First-principles data

AgCuAl2Te4 [I-42m], holes
functional: HSE06 + spin-orbit coupling
thermopower at 300 K for a doping level of 1e+18 cm⁻³: 375 uV/K
thermopower at 300 K for a doping level of 1e+19 cm⁻³: 202 uV/K
thermopower at 300 K for a doping level of 1e+20 cm⁻³: 105 uV/K
thermopower at 300 K for a doping level of 1e+21 cm⁻³: 38 uV/K

Ba2GeS4 [P21/m], electron carriers
functional: HSE06 + spin-orbit coupling
thermopower at 300 K for a doping level of 1e+18 cm⁻³: -538 uV/K
thermopower at 300 K for a doping level of 1e+19 cm⁻³: -342 uV/K
thermopower at 300 K for a doping level of 1e+20 cm⁻³: -159 uV/K
thermopower at 300 K for a doping level of 1e+21 cm⁻³: -32 uV/K

CaYCuSeS2 [Cmcm], electron carriers
functional: r²SCAN + spin-orbit coupling
thermopower at 300 K for a doping level of 1e+18 cm⁻³: -497 uV/K
thermopower at 300 K for a doping level of 1e+19 cm⁻³: -301 uV/K
thermopower at 300 K for a doping level of 1e+20 cm⁻³: -122 uV/K
thermopower at 300 K for a doping level of 1e+21 cm⁻³: -30 uV/K

maricite-type AgMgVO4, holes
functional: HSE06 + spin-orbit coupling
thermopower at 300 K for a doping level of 1e+18 cm⁻³: 756 uV/K
thermopower at 300 K for a doping level of 1e+19 cm⁻³: 558 uV/K
thermopower at 300 K for a doping level of 1e+20 cm⁻³: 361 uV/K
thermopower at 300 K for a doping level of 1e+21 cm⁻³: 172 uV/K

CaMg2WN4 [Pmn21], holes
functional: HSE06 + spin-orbit coupling
thermopower at 300 K for a doping level of 1e+18 cm⁻³: 719 uV/K
thermopower at 300 K for a doping level of 1e+19 cm⁻³: 522 uV/K
thermopower at 300 K for a doping level of 1e+20 cm⁻³: 332 uV/K
thermopower at 300 K for a doping level of 1e+21 cm⁻³: 172 uV/K

elpasolite-type Rb2NaAlF6, electron carriers
functional: r²SCAN + spin-orbit coupling
thermopower at 300 K for a doping level of 1e+18 cm⁻³: -403 uV/K
thermopower at 300 K for a doping level of 1e+19 cm⁻³: -212 uV/K
thermopower at 300 K for a doping level of 1e+20 cm⁻³: -68 uV/K

KSbF6 (potassium hexafluoroantimonate) [P42/mcm], holes
functional: r²SCAN + spin-orbit coupling
remark: The holes are so heavy that they may hop rather than move in bands, which the calculation assumes
thermopower at 300 K for a doping level of 1e+18 cm⁻³: 806 uV/K
thermopower at 300 K for a doping level of 1e+19 cm⁻³: 608 uV/K
thermopower at 300 K for a doping level of 1e+20 cm⁻³: 410 uV/K
thermopower at 300 K for a doping level of 1e+21 cm⁻³: 219 uV/K

Ca2V2O7 (calcium pyrovanadate) [C2/m], holes
functional: HSE06 + spin-orbit coupling
thermopower at 300 K for a doping level of 1e+18 cm⁻³: 731 uV/K
thermopower at 300 K for a doping level of 1e+19 cm⁻³: 533 uV/K
thermopower at 300 K for a doping level of 1e+20 cm⁻³: 337 uV/K
thermopower at 300 K for a doping level of 1e+21 cm⁻³: 157 uV/K

P4ON6 [Pnnm], holes
functional: HSE06 + spin-orbit coupling
thermopower at 300 K for a doping level of 1e+18 cm⁻³: 752 uV/K
thermopower at 300 K for a doping level of 1e+19 cm⁻³: 554 uV/K
thermopower at 300 K for a doping level of 1e+20 cm⁻³: 356 uV/K
thermopower at 300 K for a doping level of 1e+21 cm⁻³: 167 uV/K

CaMgP2O7 (calcium magnesium pyrophosphate) [P-1], holes
functional: HSE06 + spin-orbit coupling
remark: The holes are so heavy that they may hop rather than move in bands, which the calculation assumes
thermopower at 300 K for a doping level of 1e+18 cm⁻³: 752 uV/K
thermopower at 300 K for a doping level of 1e+19 cm⁻³: 554 uV/K
thermopower at 300 K for a doping level of 1e+20 cm⁻³: 355 uV/K
thermopower at 300 K for a doping level of 1e+21 cm⁻³: 154 uV/K

CuH10C10P2O2I [C2], electrons
functional: HSE06 + spin-orbit coupling
thermopower at 300 K for a doping level of 1e+18 cm⁻³: -659 uV/K
thermopower at 300 K for a doping level of 1e+19 cm⁻³: -460 uV/K
thermopower at 300 K for a doping level of 1e+20 cm⁻³: -263 uV/K
thermopower at 300 K for a doping level of 1e+21 cm⁻³: -76 uV/K

Cu2CdSnTe3Se [Cm], holes
functional: HSE06 + spin-orbit coupling
thermopower at 300 K for a doping level of 1e+18 cm⁻³: 405 uV/K
thermopower at 300 K for a doping level of 1e+19 cm⁻³: 219 uV/K
thermopower at 300 K for a doping level of 1e+20 cm⁻³: 97 uV/K
thermopower at 300 K for a doping level of 1e+21 cm⁻³: 32 uV/K

RhSbAs [P21/c], electron carriers
functional: r²SCAN + spin-orbit coupling
remark: The undoped crystal's own electrons and holes change the coefficient by 10 μV/K or more up to 10¹⁹ per cm³ at 600 K and up to 10²⁰ at 900 K, and the second set's often at heavier doping and lower temperature too. Those values, of which some even have their sign reversed, hang on the gap, and on giving electrons and holes the same relaxation time. r2SCAN usually makes a gap too narrow. HSE06 gives these bands a gap of 0.59 eV
thermopower at 300 K for a doping level of 1e+18 cm⁻³: -474 uV/K
thermopower at 300 K for a doping level of 1e+19 cm⁻³: -285 uV/K
thermopower at 300 K for a doping level of 1e+20 cm⁻³: -138 uV/K
thermopower at 300 K for a doping level of 1e+21 cm⁻³: -67 uV/K

FeRuTe4 [P2/m], electrons
functional: r²SCAN + spin-orbit coupling
remark: The undoped crystal's own electrons and holes change the coefficient by 10 μV/K or more up to 10¹⁹ per cm³ at 600 K and up to 10²⁰ at 900 K, and the second set's often at heavier doping and lower temperature too. Those values, of which some even have their sign reversed, hang on the gap, and on giving electrons and holes the same relaxation time. r2SCAN usually makes a gap too narrow
thermopower at 300 K for a doping level of 1e+18 cm⁻³: -566 uV/K
thermopower at 300 K for a doping level of 1e+19 cm⁻³: -372 uV/K
thermopower at 300 K for a doping level of 1e+20 cm⁻³: -198 uV/K
thermopower at 300 K for a doping level of 1e+21 cm⁻³: -92 uV/K

BaLaAuTe2S [Cmcm], holes
functional: r²SCAN + spin-orbit coupling
remark: The undoped crystal's own electrons and holes change the coefficient by 10 μV/K or more up to 10¹⁸ per cm³ at 900 K, and the second set's often at heavier doping and lower temperature too. Those values hang on the gap, and on giving electrons and holes the same relaxation time. r2SCAN usually makes a gap too narrow
thermopower at 300 K for a doping level of 1e+18 cm⁻³: 417 uV/K
thermopower at 300 K for a doping level of 1e+19 cm⁻³: 230 uV/K
thermopower at 300 K for a doping level of 1e+20 cm⁻³: 102 uV/K
thermopower at 300 K for a doping level of 1e+21 cm⁻³: 50 uV/K

Ag2CuSbSe4 [I-42m], holes
functional: r²SCAN + spin-orbit coupling
remark: The undoped crystal's own electrons and holes change the coefficient by 10 μV/K or more up to 10²⁰ per cm³ at 300 K, up to 10²¹ at 600 K and up to 10²¹ at 900 K, and the second set's often at heavier doping and lower temperature too. Those values hang on the overlap, and on giving electrons and holes the same relaxation time. r2SCAN can close a real gap
thermopower at 300 K for a doping level of 1e+18 cm⁻³: 13 uV/K
thermopower at 300 K for a doping level of 1e+19 cm⁻³: 14 uV/K
thermopower at 300 K for a doping level of 1e+20 cm⁻³: 19 uV/K
thermopower at 300 K for a doping level of 1e+21 cm⁻³: 46 uV/K

Ruddlesden-Popper SrSm2Al2O7, electron carriers
functional: r²SCAN + spin-orbit coupling
thermopower at 300 K for a doping level of 1e+18 cm⁻³: -427 uV/K
thermopower at 300 K for a doping level of 1e+19 cm⁻³: -234 uV/K
thermopower at 300 K for a doping level of 1e+20 cm⁻³: -81 uV/K
thermopower at 300 K for a doping level of 1e+21 cm⁻³: -19 uV/K

GeB3 [Imma], electron carriers
functional: HSE06 + spin-orbit coupling
thermopower at 300 K for a doping level of 1e+18 cm⁻³: -539 uV/K
thermopower at 300 K for a doping level of 1e+19 cm⁻³: -342 uV/K
thermopower at 300 K for a doping level of 1e+20 cm⁻³: -156 uV/K
thermopower at 300 K for a doping level of 1e+21 cm⁻³: -31 uV/K

breyite (CaSiO3) [P-1], electrons
functional: r²SCAN + spin-orbit coupling
thermopower at 300 K for a doping level of 1e+18 cm⁻³: -405 uV/K
thermopower at 300 K for a doping level of 1e+19 cm⁻³: -214 uV/K
thermopower at 300 K for a doping level of 1e+20 cm⁻³: -69 uV/K

Cu2CdSiTe2S2 [C2], holes
functional: r²SCAN + spin-orbit coupling
remark: The undoped crystal's own electrons and holes change the coefficient by 10 μV/K or more up to 10¹⁸ per cm³ at 900 K, and the second set's often at heavier doping and lower temperature too. Those values hang on the gap, and on giving electrons and holes the same relaxation time. r2SCAN usually makes a gap too narrow. HSE06 gives these bands a gap of 1.55 eV
thermopower at 300 K for a doping level of 1e+18 cm⁻³: 425 uV/K
thermopower at 300 K for a doping level of 1e+19 cm⁻³: 238 uV/K
thermopower at 300 K for a doping level of 1e+20 cm⁻³: 116 uV/K
thermopower at 300 K for a doping level of 1e+21 cm⁻³: 79 uV/K

antifluorite sodium telluride, holes
functional: HSE06 + spin-orbit coupling
thermopower at 300 K for a doping level of 1e+18 cm⁻³: 618 uV/K
thermopower at 300 K for a doping level of 1e+19 cm⁻³: 420 uV/K
thermopower at 300 K for a doping level of 1e+20 cm⁻³: 230 uV/K
thermopower at 300 K for a doping level of 1e+21 cm⁻³: 85 uV/K

BaSi [Cmcm], electrons
functional: r²SCAN + spin-orbit coupling
remark: The undoped crystal's own electrons and holes change the coefficient by 10 μV/K or more up to 10²¹ per cm³ at 300 K, up to 10²¹ at 600 K and up to 10²¹ at 900 K, and the second set's often at heavier doping and lower temperature too. Those values hang on the overlap, and on giving electrons and holes the same relaxation time. r2SCAN can close a real gap. HSE06 gives these bands no gap
thermopower at 300 K for a doping level of 1e+18 cm⁻³: -3 uV/K
thermopower at 300 K for a doping level of 1e+19 cm⁻³: -4 uV/K
thermopower at 300 K for a doping level of 1e+20 cm⁻³: -5 uV/K
thermopower at 300 K for a doping level of 1e+21 cm⁻³: -11 uV/K

Ag2MgSnTe4 [I-42m], electrons
functional: HSE06 + spin-orbit coupling
thermopower at 300 K for a doping level of 1e+18 cm⁻³: -228 uV/K
thermopower at 300 K for a doping level of 1e+19 cm⁻³: -100 uV/K
thermopower at 300 K for a doping level of 1e+20 cm⁻³: -70 uV/K

Li2CaHfF8 [I-4], electrons
functional: r²SCAN + spin-orbit coupling
remark: The electrons are so heavy that they may hop rather than move in bands, which the calculation assumes
thermopower at 300 K for a doping level of 1e+18 cm⁻³: -808 uV/K
thermopower at 300 K for a doping level of 1e+19 cm⁻³: -610 uV/K
thermopower at 300 K for a doping level of 1e+20 cm⁻³: -411 uV/K
thermopower at 300 K for a doping level of 1e+21 cm⁻³: -209 uV/K

C4H12F2Ga2N2O8P2 [P-1], holes
functional: HSE06 + spin-orbit coupling
remark: The holes are so heavy that they may hop rather than move in bands, which the calculation assumes
thermopower at 300 K for a doping level of 1e+18 cm⁻³: 769 uV/K
thermopower at 300 K for a doping level of 1e+19 cm⁻³: 571 uV/K
thermopower at 300 K for a doping level of 1e+20 cm⁻³: 372 uV/K
thermopower at 300 K for a doping level of 1e+21 cm⁻³: 174 uV/K

Ruddlesden-Popper Ba3Zr2S7 [I4/mmm], holes
functional: r²SCAN + spin-orbit coupling
remark: The undoped crystal's own electrons and holes change the coefficient by 10 μV/K or more up to 10¹⁸ per cm³ at 600 K and up to 10¹⁹ at 900 K, and the second set's often at heavier doping and lower temperature too. Those values, of which some even have their sign reversed, hang on the gap, and on giving electrons and holes the same relaxation time. r2SCAN usually makes a gap too narrow. HSE06 gives these bands a gap of 1.24 eV
thermopower at 300 K for a doping level of 1e+18 cm⁻³: 564 uV/K
thermopower at 300 K for a doping level of 1e+19 cm⁻³: 368 uV/K
thermopower at 300 K for a doping level of 1e+20 cm⁻³: 185 uV/K
thermopower at 300 K for a doping level of 1e+21 cm⁻³: 95 uV/K

MgCd2O3 [Cmc21], electrons
functional: HSE06 + spin-orbit coupling
thermopower at 300 K for a doping level of 1e+18 cm⁻³: -328 uV/K
thermopower at 300 K for a doping level of 1e+19 cm⁻³: -147 uV/K
thermopower at 300 K for a doping level of 1e+20 cm⁻³: -40 uV/K

MgHgTe2 [R3m], holes
functional: HSE06 + spin-orbit coupling
thermopower at 300 K for a doping level of 1e+18 cm⁻³: 376 uV/K
thermopower at 300 K for a doping level of 1e+19 cm⁻³: 199 uV/K
thermopower at 300 K for a doping level of 1e+20 cm⁻³: 96 uV/K
thermopower at 300 K for a doping level of 1e+21 cm⁻³: 25 uV/K

Li2HfO3 (lithium hafnate) [C2/c], holes
functional: r²SCAN + spin-orbit coupling
thermopower at 300 K for a doping level of 1e+18 cm⁻³: 596 uV/K
thermopower at 300 K for a doping level of 1e+19 cm⁻³: 400 uV/K
thermopower at 300 K for a doping level of 1e+20 cm⁻³: 223 uV/K
thermopower at 300 K for a doping level of 1e+21 cm⁻³: 128 uV/K

Ag2SeF6 [C2/m], electrons
functional: HSE06 + spin-orbit coupling
thermopower at 300 K for a doping level of 1e+18 cm⁻³: -554 uV/K
thermopower at 300 K for a doping level of 1e+19 cm⁻³: -359 uV/K
thermopower at 300 K for a doping level of 1e+20 cm⁻³: -191 uV/K
thermopower at 300 K for a doping level of 1e+21 cm⁻³: -92 uV/K

RhAsO4 [I41md], holes
functional: r²SCAN + spin-orbit coupling
remark: The undoped crystal's own electrons and holes change the coefficient by 10 μV/K or more up to 10¹⁹ per cm³ at 300 K, up to 10²⁰ at 600 K and up to 10²¹ at 900 K, and the second set's often at heavier doping and lower temperature too. Those values, of which some even have their sign reversed, hang on the gap, and on giving electrons and holes the same relaxation time. r2SCAN usually makes a gap too narrow. HSE06 gives these bands a gap of 1.50 eV
thermopower at 300 K for a doping level of 1e+18 cm⁻³: 189 uV/K
thermopower at 300 K for a doping level of 1e+19 cm⁻³: 468 uV/K
thermopower at 300 K for a doping level of 1e+20 cm⁻³: 285 uV/K
thermopower at 300 K for a doping level of 1e+21 cm⁻³: 126 uV/K

Y2Se3 [Fddd], holes
functional: HSE06 + spin-orbit coupling
thermopower at 300 K for a doping level of 1e+18 cm⁻³: 487 uV/K
thermopower at 300 K for a doping level of 1e+19 cm⁻³: 292 uV/K
thermopower at 300 K for a doping level of 1e+20 cm⁻³: 121 uV/K
thermopower at 300 K for a doping level of 1e+21 cm⁻³: 26 uV/K